{"formula": "low-density a-InGaZnO₄ model with ρ = 4.75 g·cm⁻³", "case": "O atom (bonded to 1 In and 2 Zn; 3.98 Å from the defect) at interstitial H (charge +1; as a hydroxyl; nearest metals Zn at 2.6 Å, Zn at 2.6 Å and In at 3.1 Å)", "xc": "r²SCAN", "remark": "such values missed their lab check; a learned potential made the glass", "¹⁷O quadrupolar coupling constant C_Q [MHz]": 5.09, "η (EFG)": 0.46}
{"formula": "H-terminated Si(100)-(2×1) (one H per dimer atom)", "case": "band of the antisymmetric deformation of CH3 bonded to N (mixed with the antisymmetric deformation of CH3 bonded to C; the lower in wavenumber of 2 such; one mode per cell) at the reacting site after the step Si-H* + Hf(NEtMe)4 → Si-NEtMe* + HfH(NEtMe)3, in-plane cell area of 1.2 nm²", "xc": "r2SCAN+rVV10", "remark": "the product may have lower forms", "proportion of the band due to the named motion [%]": 66}
{"formula": "face-centred cubic copper (111) surface carrying one aluminum adatom per surface cell", "case": "in-plane cell area 89 Å²", "xc": "r2SCAN + Boltzmann transport", "remark": "this method missed its lab check", "surface diffuseness 1 − p (0 = fully specular)": 0.431, "(ρ_film − ρ_0)·t/2 for a thick film with two identical surfaces [μΩ cm nm]": 5.03, "effective diffuse-scattering area per defect [Å²]": 20.5, "surface-defect resistivity increase times thickness, referred to the clean surface, per 1 nm⁻² of defects [μΩ cm nm]": 2.40}
{"formula": "gaseous Mo(C5H12N2S)(CO)5 (C5H12N2S has SMILES CN(C)C(=S)N(C)C)", "case": "from the crystal with space group P21/c, 4 formula units per primitive cell", "xc": "rev-vdW-DF2", "dipole moment [D]": 10.51, "harmonic wavenumber of the lowest-frequency vibrational mode [1/cm]": 21, "average Mo–C bond length [Å]": 2.031, "average Mo–S bond length [Å]": 2.609}
{"formula": "elementary step CH₃CC* + O* → CH₂CC* + OH* on Ni(111)", "xc": "r2SCAN+rVV10//rev-vdW-DF2", "remark": "not checked against measurements", "reaction energy relative to isolated adsorbed species, without coadsorbate interactions [eV]": 0.16}
{"formula": "NiCp(NO) adsorbed on Ni-terminated δ-Ni2Si(100) (axes b < a < c)", "xc": "r2SCAN+rVV10//rev-vdW-DF2", "remark": "the same calculation in rev-vdW-DF2 missed its lab check", "ΔE_ads (negative for stable adsorption) [eV]": -3.27, "reaction energy of formation from solid nickel and the gases CH₄, NH₃, H₂O and H₂ [eV]": 7.12}
{"formula": "[In(C₂H₇NO)₂(H₂O)₂]3+ cation in aqueous media", "case": "octahedral, singlet, ligand bound by 2 alcohol OH and 2 amine N, protonated at coordinated alcohol O ×2; ligand, in any protonation state: ethanolamine", "xc": "B3LYP-D4/C-PCM with 12 explicit outer waters", "mean In–N_amine distance [Å]": 2.238, "mean bond length from In to the ligand's alcohol OH [Å]": 2.283, "In–water bond distance (avg.) [Å]": 2.196, "hydrogen-bond number N_HB (donor: solute, acceptor: outer waters)": 8, "number of hydrogen bonds accepted from outer-sphere water molecules": 4}
{"formula": "gas-phase ion-pair formation e⁻ + SnMe3(NEt2) → SnMe3⁻ + NEt2⁺ (rearranged) + e⁻", "xc": "PBE0-D3(BJ)//ωB97X-D3(BJ)", "remark": "not checked against measurements", "thermodynamic threshold (T = 0 K) [eV]": 6.23}
{"formula": "amorphous In-Ga-Zn oxide (In:Ga:Zn = 4:2:3)", "case": "O atom (bonded to 4 In; 3.23 Å from the defect) at an O vacancy (charge +2; the missing O was bonded to 2 In, 1 Ga and 1 Zn; nearest metals Zn at 1.8 Å, Ga at 2.5 Å, In at 2.6 Å, In at 2.7 Å and Zn at 3.5 Å)", "xc": "LAK on r2SCAN geometries", "remark": "such values missed their lab check; a learned potential made the glass; the structure isn't a minimum in HSE06", "¹⁷O quadrupolar coupling constant C_Q [MHz]": 1.26}
{"formula": "polar orthorhombic (Pca21) Hf₀.₅Zr₀.₅O₂", "case": "(111) film, +1% biaxial strain, one Hf₁₆Zr₁₆O₆₄ SQS", "xc": "r2SCAN+rVV10", "average Bader charge of Hf [e]": 2.73, "average Bader charge of Zr [e]": 2.69, "average Bader charge of O [e]": -1.36}
{"formula": "the reaction CH2NH* → CH2N* + H* on Al-terminated RuAl(100)", "xc": "harmonic transition-state theory on RPBE//rev-vdW-DF2", "lg(k_fwd/s⁻¹) at 200 °C": -3.3, "lg(k_fwd/s⁻¹) at 300 °C": -0.4, "lg(k_fwd/s⁻¹) at 400 °C": 1.7, "log₁₀(k_−1/s⁻¹), reverse step, per site with θ = 1 for each reacting adsorbate, T = 300 °C": -0.9, "common logarithm of the reaction probability per molecule striking the surface from the gas at 300 °C": -8.1}
{"formula": "formation of Zn(C₂H₅)* and hfac* from Zn(C₂H₅)(hfac)* on the Ir(111) substrate", "case": "hfac: hexafluoroacetylacetonate", "xc": "rev-vdW-DF2", "Zn-O bond length in the transition state (breaking bond) [Å]": 2.31, "imaginary frequency of the transition state (magnitude, rigid slab) [1/cm]": 39, "net atomic Bader charges summed over the adsorbate in the transition state [e]": -0.62, "zero-point energy contribution to the forward activation barrier [eV]": -0.02}
{"formula": "F occupying the oxygen site in amorphous 2:3:1 In-Ga-Zn oxide", "case": "site-averaged, E_F at the CBM, relative to ½F₂ and ½O₂", "xc": "HISS", "remark": "a learned potential made the glass; not checked against measurements; some of its traps are shallow in r2SCAN, and may ionise in a larger cell", "defect formation energy E^f[X^q] for q = -1 [eV]": 0.50}
{"formula": "initially bare α-quartz SiO2(0001), closed by siloxane bridges, after adsorbing 0.7 HF per nm²", "case": "1.44 nm² cell", "xc": "r2SCAN+rVV10", "remark": "a rebuilt layer, which a real surface needn't reach", "valence band edge of the top half of the slab, referenced to the vacuum level [eV]": -8.59, "lowest unoccupied eigenvalue of the upper half of the slab, aligned to the vacuum level [eV]": -2.25}
{"formula": "an isolated pair of neutral N atoms", "case": "lowest electronic state found, the interaction energy over the bare nuclei's repulsion", "xc": "scalar-relativistic r2SCAN", "remark": "not checked against measurements", "φ(r = 0.05 Å)": 0.722, "φ(r = 0.07 Å)": 0.647, "φ(r = 0.1 Å)": 0.556, "φ(r = 0.125 Å)": 0.491, "φ(r = 0.15 Å)": 0.433, "φ(r = 0.2 Å)": 0.338}
{"formula": "monoclinic (P21/c) Hf0.5Zr0.5O2 with P on 12.5% of the cation sites and compensating vacancies on 3.12% of the cation sites", "case": "stress-free, one quasi-random Zr14Hf13P4O64 cell", "xc": "HSE06", "tr(ε^S)/3 (static, relative)": 18.7, "lowest principal static dielectric constant at constant strain": 16.2, "ε_2^S (static, ε_1^S ≤ ε_2^S ≤ ε_3^S, principal values)": 18.0, "largest principal low-frequency dielectric constant, clamped (fixed strain)": 22.0}
{"formula": "adsorbed CH on Al/Co-terminated CoAl(110)", "xc": "rev-vdW-DF2", "d_min(C–Co), adsorbate C to surface Co [Å]": 1.82, "d_min(C–Al), adsorbate C to surface Al [Å]": 2.35, "carbon–hydrogen bond length in the adsorbate [Å]": 1.10}
{"formula": "amorphous In-Ga oxide (In:Ga = 3:1)", "case": "O atom (neighbours Ga at 1.90 Å (which has 4 O), In at 2.13 Å (6 O), In at 2.13 Å (5 O), In at 2.49 Å (6 O)), defect-free, quenched sample 2, 1 eV broadening, energy scale calibrated to ZnO's measured peak", "xc": "r2SCAN with a full core hole", "remark": "such values missed their lab check; a learned potential made the glass", "O K-edge absorption onset at a cross section of 0.25 Mb [eV]": 532.25, "center of mass of the O K-edge XAS spectrum between 528 and 548 eV [eV]": 538.11, "O K-edge XANES peak energy (peak 1 of 2) [eV]": 534.9, "O K-edge absorption peak energy (2nd of 2 peaks) [eV]": 537.6}
{"formula": "monoclinic zirconium(IV) oxide", "case": "Ge(Zr) defect, spin-polarized, total moment 0 μB at charge state 0 and 1 μB at charge state -1", "xc": "HSE06", "remark": "one charge is never the lowest (negative U); the host also self-traps holes; such values missed their lab check", "luminescence band width at 0 K for capture of a hole by the defect with charge -1 [eV]": 0.49}
{"formula": "3C-carborundum", "sg": "#216", "case": "Ruᵢ defect, most stable configuration on the diffusion path", "xc": "HSE06", "remark": "a rival form or path lies close; not checked against measurements", "relaxation volume in charge state +2 with the Fermi level at the valence band maximum [Å3]": 12.3, "ΔV_rel (q = +2, E_F = E_C) [Å3]": 11.5}
{"formula": "gaseous TiCl(NH3)", "case": "name: amminechlorotitanium", "xc": "ωB97M-V//ωB97X-D3(BJ)", "remark": "a ground state's spin is unsure", "Ti 4s character of the vertically ionized orbital [%]": 54, "Ti 3d character of the vertically ionized orbital [%]": 41, "root-mean-square (RMS) radius of the orbital from which the electron is removed in vertical ionization [Å]": 1.9}
{"formula": "3-monolayer-thick InSe film stacked AbbA/BccB/CaaC from bottom to top", "case": "stacking read from the bottom up, capitals denote anions, perpendicular displacement field D/ε0, positive from bottom to top, ions clamped", "xc": "LDA", "remark": "not checked against measurements", "clamped-ion out-of-plane polarizability per unit area over ε_0 (derivative of the potential step with respect to the field) [Å]": 21.91}
{"formula": "pristine CoSi₂(111) terminated by a complete Si–Co–Si triple layer", "case": "O atom (bonded to 2 Si of the surface) of adsorbed atomic O, adsorbate coverage of 0.91 per nm²", "xc": "r2SCAN on r2SCAN+rVV10 geometries", "remark": "a bond of the surface opens", "ground-state partial charge on O from Bader analysis [e]": -1.62, "Bader charge on core-ionised O, counting the hole's positive charge [e]": -1.02, "increase in the adsorbate's Bader electron population with the core hole (an overestimate of the charge transfer)": 0.40}
{"formula": "conversion of surface-bound O₂ to 2 O adatoms on the Ru(0001) facet with an EtCp surface density of 1.9 per nm²", "case": "in-plane cell area 1.59 nm²", "xc": "rev-vdW-DF2", "remark": "this method missed its lab check on clean surfaces' barriers; an adsorbed state may be short-lived; no saddle, as the path falls straight to the products; the top lies below the separated reactants or products", "energy barrier of the proposed pathway from the adsorbed reactant [eV]": -0.02}